HSE06 gives orthorhombic InGaAl₃P₅ (100) [Imm2] (7.8 Å film) an average nearest-neighbor distance of 2.358 Å, a z_max − z_min of the slab's atomic positions of 6.657 Å and a shortest interatomic distance d_min of 2.328 Å.

r2SCAN predicts that the (110) surface of AgCu2GaS4 [Pmn21] (9.7 Å film) has an average nearest-neighbor distance of 2.253 Å, a z_max − z_min of the slab's atomic positions of 9.277 Å and a shortest interatomic distance d_min of 2.172 Å.

r2SCAN predicts that monoclinic Sr₂PtZn (010) [P2₁/m] (8.8 Å film) has an average nearest-neighbor distance of 2.762 Å, a z_max − z_min of the slab's atomic positions of 6.815 Å and a shortest interatomic distance d_min of 2.458 Å.

HSE06 gives trigonal SrNiTeO₆ (11-20) [P312] (5.0 Å film) an average nearest-neighbor distance of 1.894 Å, a z_max − z_min of the slab's atomic positions of 4.304 Å and a shortest interatomic distance d_min of 1.764 Å.

HSE06 gives tetragonal KCaAs (100) [P4/nmm] (7.6 Å film) an average nearest-neighbor distance of 2.984 Å, a z_max − z_min of the slab's atomic positions of 5.141 Å and a shortest interatomic distance d_min of 2.812 Å.

HSE06 gives orthorhombic CaSn₂Te₃ (100) [Immm] (11.2 Å film) an average nearest-neighbor distance of 3.081 Å, a z_max − z_min of the slab's atomic positions of 9.158 Å and a shortest interatomic distance d_min of 2.995 Å.

r2SCAN predicts that tetragonal Ni₃Sn (100) [I4/mmm] (7.5 Å film) has an average nearest-neighbor distance of 2.491 Å, a z_max − z_min of the slab's atomic positions of 6.022 Å and a shortest interatomic distance d_min of 2.453 Å.

r2SCAN predicts that the (001) surface of Mg2YPd [Cmcm] (8.2 Å film) has an average nearest-neighbor distance of 2.778 Å, a z_max − z_min of the slab's atomic positions of 7.240 Å and a shortest interatomic distance d_min of 2.673 Å.

r2SCAN predicts that the (10-11) surface of WPd4 [R-3m] (9.5 Å film) has an average nearest-neighbor distance of 2.675 Å, a z_max − z_min of the slab's atomic positions of 9.010 Å and a shortest interatomic distance d_min of 2.610 Å.

PBEsol predicts that tetragonal V₄Fe₄Ir₅ (100) [I4/m] (9.4 Å film) (remark: doubtful) has an average nearest-neighbor distance of 2.456 Å, a z_max − z_min of the slab's atomic positions of 9.038 Å and a shortest interatomic distance d_min of 2.427 Å.

r2SCAN gives hexagonal Ir₂B₃ (10-10) [P6₃/mmc] (8.0 Å film) an average nearest-neighbor distance of 2.049 Å, a z_max − z_min of the slab's atomic positions of 6.043 Å and a shortest interatomic distance d_min of 1.886 Å.

PBEsol gives tetragonal Fe₂IrAl₃ (101) [P4/mmm] (11.0 Å film) an average nearest-neighbor distance of 2.453 Å, a z_max − z_min of the slab's atomic positions of 10.06 Å and a shortest interatomic distance d_min of 2.391 Å.

r2SCAN predicts that tetragonal YSc₂Pd₃ (110) [P4/mmm] (9.4 Å film) has an average nearest-neighbor distance of 2.749 Å, a z_max − z_min of the slab's atomic positions of 7.489 Å and a shortest interatomic distance d_min of 2.679 Å.

PBEsol predicts that tetragonal Pt₄NiCu₄ (001) [I4/mmm] (7.3 Å film) has an average nearest-neighbor distance of 2.552 Å, a z_max − z_min of the slab's atomic positions of 5.423 Å and a shortest interatomic distance d_min of 2.524 Å.

r2SCAN gives orthorhombic AgCu₂AuSn₂ (010) [Cmcm] (6.3 Å film) an average nearest-neighbor distance of 2.675 Å, a z_max − z_min of the slab's atomic positions of 3.683 Å and a shortest interatomic distance d_min of 2.604 Å.

r2SCAN predicts that orthorhombic CaPdCd (100) [Pnma] (10.8 Å film) has an average nearest-neighbor distance of 2.821 Å, a z_max − z_min of the slab's atomic positions of 10.27 Å and a shortest interatomic distance d_min of 2.687 Å.

r2SCAN gives rhombohedral Ti₂SnN (11-20) [R3m] (6.1 Å film) an average nearest-neighbor distance of 2.197 Å, a z_max − z_min of the slab's atomic positions of 5.124 Å and a shortest interatomic distance d_min of 1.920 Å.

r2SCAN predicts that orthorhombic Sc₆Ru₅Sn (001) [Immm] (13.5 Å film) has an average nearest-neighbor distance of 2.736 Å, a z_max − z_min of the slab's atomic positions of 11.62 Å and a shortest interatomic distance d_min of 2.653 Å.

r2SCAN gives monoclinic Au₅Cu₂ (110) [C2/c] (8.9 Å film) an average nearest-neighbor distance of 2.647 Å, a z_max − z_min of the slab's atomic positions of 7.797 Å and a shortest interatomic distance d_min of 2.560 Å.

HSE06 predicts that trigonal Ca₂SnTe₃ (11-20) [P-3m1] (13.4 Å film) has an average nearest-neighbor distance of 3.048 Å, a z_max − z_min of the slab's atomic positions of 11.51 Å and a shortest interatomic distance d_min of 2.943 Å.

PBEsol gives tetragonal YMnVSi₂ (100) [I-4m2] (5.7 Å film) (remark: doubtful) an average nearest-neighbor distance of 2.485 Å, a z_max − z_min of the slab's atomic positions of 3.936 Å and a shortest interatomic distance d_min of 2.345 Å.

PBEsol gives the (100) surface of PdNi4 [I4/mmm] (8.9 Å film) an average nearest-neighbor distance of 2.415 Å, a z_max − z_min of the slab's atomic positions of 7.827 Å and a shortest interatomic distance d_min of 2.350 Å.

HSE06 predicts that orthorhombic Lu₂S₂Te (010) [Immm] (5.2 Å film) has an average nearest-neighbor distance of 2.651 Å, a z_max − z_min of the slab's atomic positions of 3.287 Å and a shortest interatomic distance d_min of 2.549 Å.

r2SCAN gives monoclinic Ca₂PdAu (010) [P2₁/m] (6.7 Å film) an average nearest-neighbor distance of 2.886 Å, a z_max − z_min of the slab's atomic positions of 4.354 Å and a shortest interatomic distance d_min of 2.762 Å.

PBEsol gives a film, in (101) orientation, of WGe₂ (about 12 Å thick, with As for the outermost Ge) an average nearest-neighbor distance of 2.636 Å, a thickness d from the bottommost to the topmost atom of 11.31 Å and a nearest-neighbour separation between a substitutional atom and the host film of 2.604 Å.

r2SCAN gives tetragonal ordered Hf₀.₅Zr₀.₅Ga (100) [I-4m2] (9.6 Å film) an average nearest-neighbor distance of 2.632 Å, a z_max − z_min of the slab's atomic positions of 8.053 Å and a shortest interatomic distance d_min of 2.487 Å.

r2SCAN gives the (110) surface of WIr2Al [P4/mmm] (6.0 Å film) an average nearest-neighbor distance of 2.587 Å, a z_max − z_min of the slab's atomic positions of 4.509 Å and a shortest interatomic distance d_min of 2.533 Å.

r2SCAN gives the (101) surface of La3Cu2 [I4/mmm] (7.1 Å film) an average nearest-neighbor distance of 2.977 Å, a z_max − z_min of the slab's atomic positions of 5.902 Å and a shortest interatomic distance d_min of 2.941 Å.

r2SCAN predicts that tetragonal Ir₃Co₄ (101) [I4/mmm] (7.9 Å film) has an average nearest-neighbor distance of 2.421 Å, a z_max − z_min of the slab's atomic positions of 7.266 Å and a shortest interatomic distance d_min of 2.278 Å.

r2SCAN predicts that the (11-20) surface of Cs2AgAuTe2 [P-6m2] (7.1 Å film) has an average nearest-neighbor distance of 3.004 Å, a z_max − z_min of the slab's atomic positions of 5.197 Å and a shortest interatomic distance d_min of 2.619 Å.

r2SCAN predicts that monoclinic Mg₈In₃ (110) [C2/m] (8.1 Å film) has an average nearest-neighbor distance of 3.002 Å, a z_max − z_min of the slab's atomic positions of 7.233 Å and a shortest interatomic distance d_min of 2.946 Å.

r2SCAN predicts that tetragonal BaAu₃Si (100) [I4mm] (4.7 Å film) has an average nearest-neighbor distance of 2.592 Å, a z_max − z_min of the slab's atomic positions of 2.682 Å and a shortest interatomic distance d_min of 2.400 Å.